{"formula": "bilayer GaSe (parallel, AbbA BccB → AbbA CaaC sliding)", "case": "under a vertical pressure of 4 GPa, sites lettered from the bottom, anions in capitals", "xc": "rev-vdW-DF2", "remark": "not checked against measurements; sensitive to the choice of valence shells", "energy of a shear domain wall (Frenkel-Kontorova model) [eV/nm]": 1.204, "energy of a tensile domain wall (Frenkel-Kontorova model) [eV/nm]": 1.933, "width of a tensile domain wall (Frenkel-Kontorova model) [nm]": 3.66}
{"formula": "parallel bilayer of GaSe-type AlS sliding from AbbA BccB to AbbA CaaC stacking", "case": "sites lettered from the bottom, anions in capitals", "xc": "DFT-LDA", "remark": "not checked against measurements", "energy of a shear domain wall (Frenkel-Kontorova model) [eV/nm]": 0.635, "energy of a tensile domain wall (Frenkel-Kontorova model) [eV/nm]": 1.039, "width of a tensile domain wall (Frenkel-Kontorova model) [nm]": 7.46}